clean TiN(100), MoCl5 adsorbed on a full inhibitor layer of iodoethane (bound by EtI → C2H5* + I*; 1.7 per nm²), 1.78 nm² cell / rev-vdW-DF2//r2SCAN+rVV10 (remark: not checked against measurements; its electronic state is in doubt; the inhibitors move aside, over an unknown barrier) / E_ads of the molecule (negative = bound): -4.77 eV
Ru(0001), with a quarter layer of O in hcp hollows (2×2), MoO2Cl2 adsorbed on a full inhibitor layer of aniline (bound by aniline → C6H6N* + ½ H2; 4.0 per nm²), 1.76 nm² cell / optB88-vdW//r2SCAN+rVV10 (remark: not checked against measurements) / E_ads of the molecule (negative = bound): -0.77 eV
Cu (111), bare, reaction Ru(PhEt)(Et-chd) → Ru(Et-chd)* + PhEt* (Ru(PhEt)(Et-chd) = (1-ethyl-1,4-cyclohexadiene)(ethylbenzene)ruthenium) at a full inhibitor layer of aniline (bound by aniline → C6H6N* + ½ H2; 5.4 per nm²), 1.48 nm² cell / rev-vdW-DF2//r2SCAN+rVV10 (remark: not checked against measurements; a surface atom is drawn up, over an unknown barrier) / final-state energy with products adsorbed, relative to reactants at infinite separation: 1.68 eV
OH-terminated amorphous SiO₂ (4.1 OH nm⁻²), reaction O-[C3H9Si]* + Cu(dmap)2 → O-Cu(dmap)* + [C3H9Si]dmap (Cu(dmap)2 = bis(1-dimethylamino-2-propoxo)copper) at a full inhibitor layer of (dimethylamino)trimethylsilane (bound by SiMe3(NMe2) + H* → SiC3H9* + C2H7N; 2.8 per nm²), 1.45 nm² cell / optB88-vdW//r2SCAN+rVV10 (remark: not checked against measurements; an unconfirmed saddle; crowded by its periodic images; one patch of a glass that a learned potential made; the slab has a lower form) / reaction barrier from the adsorbed state: 2.43 eV
hydroxylated monoclinic HfO2(-111), with 2.3 terminal OH and 2.3 bridging OH per nm², reaction Ru(EtCp)2 → Ru(EtCp)* + EtCp* (Ru(EtCp)2 = bis(ethylcyclopentadienyl)ruthenium), 1.31 nm² cell, gas at 10 Pa / transition-state theory on rev-vdW-DF2//r2SCAN+rVV10 (remark: this method missed its lab check on sticking probabilities; the product can fall back, so it assumes a further step that takes 1 s; with estimated vibrations) / log₁₀ of the net reaction rate per surface site (s⁻¹) at 150 °C, side reactions ignored: -26.1 / log₁₀ of the net reaction rate per surface site (s⁻¹) at 250 °C, side reactions ignored: -23.8 / log₁₀ of the net reaction rate per surface site (s⁻¹) at 350 °C, side reactions ignored: -22.3 / log₁₀ of the net reaction rate per surface site (s⁻¹) at 450 °C, side reactions ignored: -21.2
hydrogen-passivated Si₀.₅Ge₀.₅(100)-(2×1) surface with a single H on every dimer atom, reaction MoF6 → MoF5* + F* (opening one of the surface's Si-Ge bonds), 1.22 nm² cell / optB88-vdW//r2SCAN+rVV10 (remark: r2SCAN+rVV10 missed its lab check on barriers; a spin crossing wasn't calculated; an electron probably moves on adsorption; from a constrained structure, not a true saddle; its electronic state is in doubt; one random arrangement of the alloy; the path was followed in a higher electronic state) / reaction barrier from the adsorbed state: 0.98 eV
bare W(110), reaction [C2H5O]* + HfCl4 → Cl* + [C2H5O]HfCl3 at a full inhibitor layer of (3-aminopropyl)triethoxysilane (bound by APTES → SiC7H18NO2* + C2H5O*; 1.3 per nm²), 1.48 nm² cell / optB88-vdW//r2SCAN+rVV10 (remark: not checked against measurements; the reference layer relaxed to a lower form) / ΔE‡ relative to the separated reactants: 0.34 eV / reaction barrier from the adsorbed state: 0.98 eV / net reaction energy with reactants and products at infinite separation: -0.30 eV
(2×1) oxygen-covered Mo(110) surface (½ ML in threefold sites), bis(ethylcyclopentadienyl)ruthenium adsorbed on a full inhibitor layer of aniline (bound by aniline → C6H6N* + ½ H2; 3.9 per nm²), 1.82 nm² cell / r2SCAN+rVV10 / shortest ruthenium–hydrogen distance, from the molecule to an inhibitor: 3.13 angstrom / vertical distance of the precursor's Ru above the undisturbed layer's highest heavy atom: 2.6 angstrom / q_Bader of the adsorbed molecule: 0.00 e
amorphous MoO₃ surface bearing 4.1 OH groups per square nanometer, a model of the native oxide on Mo metal, reaction [C6H5N]H* + Ru(EtCp)2 → [C6H5N]Ru(EtCp)* + EtCpH (Ru(EtCp)2 = bis(ethylcyclopentadienyl)ruthenium) at a full inhibitor layer of aniline (bound by aniline + OH* → C6H6N* + H2O; 2.7 per nm²), less one molecule per cell,, 1.46 nm² cell / HSE06-D3(BJ)//r2SCAN+rVV10 (remark: not checked against measurements; one patch of a glass that a learned potential made; other bonds change too) / net reaction energy with reactants and products at infinite separation: -0.11 eV
Cu2O(100) with 5.6 bridging OH per nm² (a model of copper's native oxide), carrying the product of Mo(cht)(CO)3 → Mo(cht)(CO)2* + CO, H2 adsorbed, 1.43 nm² cell, gas at 10 Pa / transition-state theory on HSE06-D3(BJ)//r2SCAN+rVV10 (remark: not checked against measurements; the reference surface relaxed to a lower form) / log10 of the equilibrium site occupancy (fraction of sites) by the intact molecule at 250 °C, neglecting reactions: -7.1
amorphous WO3 with 4.1 OH per nm² (a model of tungsten's native oxide), carrying the product of Mo(PhEt)2 → Mo(PhEt)* + PhEt, reaction Mo(PhEt)* + H2 → Mo(H2)* + PhEt, 1.46 nm² cell, gas at 10 Pa / transition-state theory on r2SCAN+rVV10 (remark: not checked against measurements; a lower path may exist; from a constrained structure, not a true saddle; one patch of a glass that a learned potential made; the precursor's own reaction is doubtful; with estimated vibrations) / Arrhenius activation energy referenced to the adsorbed state at 250 °C: 1.20 eV / log10 of the attempt frequency for reaction from the adsorbed state in s⁻¹ at 250 °C: 12.1 / common logarithm of the forward reaction rate coefficient (per second, from the adsorbed state) at 250 °C: 0.6 / log10 of the reaction probability per impingement at T = 250 °C: -12.4
wurtzite CoO(0001) with 5.7 bridging OH per nm² (a model of cobalt's native oxide), reaction C3H9Si* + H2 → C3H10Si + H* at a full inhibitor layer of (dimethylamino)trimethylsilane (bound by SiMe3(NMe2) + H* → SiC3H9* + C2H7N; 2.8 per nm²), 1.40 nm² cell / optB88-vdW//r2SCAN+rVV10 (remark: r2SCAN+rVV10 missed its lab check on layers' densities and losses; this method nearly closes the oxide's gap) / ΔE‡ relative to the separated reactants: 1.39 eV / greatest barrier out of a local minimum on the reaction path: 1.24 eV / final-state energy with products adsorbed, relative to reactants at infinite separation: 0.93 eV / net reaction energy with reactants and products at infinite separation: 1.78 eV / product desorption energy: 0.85 eV